DFT results

Compound & Symmetry & Functional & Bulk elastic modulus [GPa] \\
\hline
lead mercury tin sulfide Pb₃HgSn₂S₆ & No. 12 & SevenNet-l3i5 (machine-learned potential) & 20 \\
lithium yttrium rhodium antimonide LiYRhSb & No. 216 & PBEsol & 107 \\
gold indium telluride AuInTe₂ & No. 121 & PBEsol & 19 \\
MoCuAl2 & P4/mmm & PBEsol & 162 \\